Simulation summary

With r2SCAN + SOC, we obtain for La3TiO4Cl5 [Pnma] a valence-band spin-splitting energy of 0.00 meV, a valence-band linear Rashba/Dresselhaus spin-splitting coefficient of 0.00 eV Å, a conduction-band spin splitting of 0.00 meV and a conduction-band spin-splitting coefficient α of 0.00 eV Å.
With r2SCAN shifted to the HSE06 gap, we obtain for BaZnTeO5 [C2/c] a direct absorption edge (α = 1 μm⁻¹) of 3.78 eV, a calculated absorption onset energy minus bandgap of 0.46 eV, a direct absorption edge (α = 10 μm⁻¹) of 4.58 eV, a direct optical absorption coefficient α at λ = 589 nm of 0.00 per μm and a theoretical maximum power conversion efficiency of a 0.5 μm thick solar cell from direct absorption of 0.4 %.
With r2SCAN, we obtain for thallium strontium niobium chloride (Tl2SrNb6Cl18) [R-3] an EFG Vzz (Tl) of 4.19 ×10²¹ V/m², a η of the EFG at Tl of 0.00, an EFG Vzz (Sr) of 0.087 ×10²¹ V/m², a η of the EFG at Sr of 0.00, a Sr NQCC (absolute value) of 0.643 MHz and a highest zero-field quadrupole resonance frequency of the Sr nuclei of 0.107 MHz.
With r2SCAN, we obtain for InTi4Se8 [F-43m] an EFG Vzz (In) of 0.00 ×10²¹ V/m², an EFG Vzz (Ti) of 1.42 ×10²¹ V/m², a η of the EFG at Ti of 0.03, a Ti NQCC (absolute value) of 8.51 MHz and a highest zero-field quadrupole resonance frequency of the Ti nuclei of 1.82 MHz.
With r2SCAN, we obtain for Ca2Cu2Ga3 intermetallic [C2/m] a Bader volume averaged over Ca sites of 14.8 Å^3, a Bader volume averaged over Cu sites of 18.7 Å^3 and a Bader volume averaged over Ga sites of 22.1 Å^3.
Calculations on ScZrAgIn [F-43m] with r2SCAN yield a saturation magnetization of 0.17 T and a spin polarization P at the Fermi energy of 16 %.
With r2SCAN+U, we obtain for ZnNiGeO4 [P4122] a linear pressure coefficient of Eg of 27.2 meV/GPa, a calculated ∂Eg/∂(ln V) of -5.26 eV, a calculated direct band gap deformation potential ∂Eg,dir/∂ln V of -5.33 eV, a logarithmic derivative of the magnetic moment with respect to volume of 0.01 and a hydrostatic bulk modulus of 194 GPa.
With r2SCAN, we obtain for Hf3Ta2Ga3 intermetallic [P63/mcm] an elastic modulus c11 of 292 GPa, an elastic modulus c12 of 113 GPa, an elastic modulus c13 of 63.4 GPa, an elastic modulus c33 of 327 GPa and an elastic modulus c44 of 93.1 GPa.